[r²SCAN] Au2Ag2Ga intermetallic (space group P4/mbm), -3% axial strain in the [110] direction (remark: doubtful: two programs disagree under PBEsol): lattice constant a = 6.649 Å, lattice constant c = 4.190 Å, longest distance from Au to its first shell of neighbours = 2.917 Å
[HSE12] La4TaAs2Te (space group P2/m) (remark: doubtful: the run may have ended in a false, metastable or unconverged electronic or spin state): density of states within about 0.2 eV of the Fermi level = 0.647 states/eV per atom
[PBEsol+SOC] CeCo3B2 (space group P6/mmm), +3% biaxial strain in the (0001) plane, other dimensions held: density of states within about 0.2 eV of the Fermi level = 0.761 states/eV per atom
[TASK] InGaTeS (space group Cm), ordered Cm structure with 50% unlike-atom pairs (remark: doubtful): hole mass (harmonic mean over directions) = 0.345 m_e